Simulation summary

Formula, Symmetry, Case, Method, Density of states within about 0.2 eV of the Fermi level [states/eV per atom], Spin polarisation near the Fermi level [%], Largest spin moment on one atom [μB]
RuFeBr6, "R3, no. 146", "nanosheet, 2 monolayers", rev-vdW-DF2, 1.201, -18.37, 3.580